With scalar-relativistic r²SCAN, we obtain for a pair of neutral Ca and Ta atoms in vacuum (lowest electronic state found, interaction energy divided by the bare nuclear Coulomb repulsion) (remark: not checked against measurements; lacks spin-orbit coupling, which matters here) a screening function (1.6 Å apart) of 0.000778, a screening function (1.8 Å apart) of 0.000326, a screening function (2 Å apart) of 0.000104, a screening function (2.2 Å apart) of -1.59e-05 and a screening function (2.4 Å apart) of -8.63e-05. With scalar-relativistic r²SCAN, we obtain for a pair of neutral Mg and Os atoms in vacuum (lowest electronic state found, interaction energy divided by the bare nuclear Coulomb repulsion) (remark: not checked against measurements; lacks spin-orbit coupling, which matters here) a screening function (0.9 Å apart) of 0.0115, a screening function (1 Å apart) of 0.00812, a screening function (1.1 Å apart) of 0.00569, a screening function (1.2 Å apart) of 0.00399, a screening function (1.3 Å apart) of 0.00284 and a screening function (1.4 Å apart) of 0.00203. With scalar-relativistic r²SCAN, we obtain for a pair of neutral Mn and Hf atoms in vacuum (lowest electronic state found, interaction energy divided by the bare nuclear Coulomb repulsion) (remark: not checked against measurements) a screening function (0.3 Å apart) of 0.115, a screening function (0.35 Å apart) of 0.0889, a screening function (0.4 Å apart) of 0.0688, a screening function (0.45 Å apart) of 0.0536, a screening function (0.5 Å apart) of 0.0424 and a screening function (0.6 Å apart) of 0.0273. Calculations on a pair of neutral Ar and Hf atoms in vacuum (lowest electronic state found, interaction energy divided by the bare nuclear Coulomb repulsion) with scalar-relativistic r²SCAN (remark: not checked against measurements; lacks spin-orbit coupling, which matters here) yield a screening function (2.8 Å apart) of 4.08e-05, a screening function (3 Å apart) of 2.75e-05, a screening function (3.25 Å apart) of 1.81e-05 and a screening function (3.5 Å apart) of 1.15e-05. Calculations on a pair of neutral Kr and Ta atoms in vacuum (lowest electronic state found, interaction energy divided by the bare nuclear Coulomb repulsion) with scalar-relativistic r²SCAN (remark: not checked against measurements) yield a screening function (0.35 Å apart) of 0.0829, a screening function (0.4 Å apart) of 0.0647, a screening function (0.45 Å apart) of 0.0514, a screening function (0.5 Å apart) of 0.0409, a screening function (0.6 Å apart) of 0.0257 and a screening function (0.7 Å apart) of 0.0168. Calculations on a pair of neutral Hf and Pb atoms in vacuum (lowest electronic state found, interaction energy divided by the bare nuclear Coulomb repulsion) with scalar-relativistic r²SCAN (remark: not checked against measurements) yield a screening function (0.45 Å apart) of 0.0413, a screening function (0.5 Å apart) of 0.0321, a screening function (0.6 Å apart) of 0.0197, a screening function (0.7 Å apart) of 0.0127, a screening function (0.8 Å apart) of 0.00844 and a screening function (0.9 Å apart) of 0.00571. Calculations on a pair of neutral O and Hg atoms in vacuum (lowest electronic state found, interaction energy divided by the bare nuclear Coulomb repulsion) with scalar-relativistic r²SCAN (remark: not checked against measurements) yield a screening function (0.5 Å apart) of 0.0537, a screening function (0.6 Å apart) of 0.0354, a screening function (0.7 Å apart) of 0.0237, a screening function (0.8 Å apart) of 0.0160, a screening function (0.9 Å apart) of 0.0109 and a screening function (1 Å apart) of 0.00737. With scalar-relativistic r²SCAN, we obtain for a pair of neutral Mo and Hg atoms in vacuum (lowest electronic state found, interaction energy divided by the bare nuclear Coulomb repulsion) (remark: not checked against measurements) a screening function (0.9 Å apart) of 0.00819, a screening function (1 Å apart) of 0.00566, a screening function (1.1 Å apart) of 0.00398, a screening function (1.2 Å apart) of 0.00284, a screening function (1.3 Å apart) of 0.00205 and a screening function (1.4 Å apart) of 0.00150.